compound	space group	functional	work of adhesion at the interface with Ag(001) calculated with the r2SCAN functional [J/m2]	specific interfacial energy in contact with silver (001) using the r2SCAN functional [J/m2]	wetting ratio W$_{ad}$/2γ with Ag(001) (r²SCAN)
Sc$_2$Se$_3$	Fddd	r²SCAN	0.53	0.95	0.26